DFT results

According to HSE06 hybrid DFT, the (N_O–Zn_Ga) defect complex in beta-gallia [C2/m, no. 12] (remark: the host may rearrange around N_O–Zn_Ga(+4)) has a transition level (4+/3+) above Ev of 0.62 eV and a transition level (4+/3+) below Ec of 3.57 eV.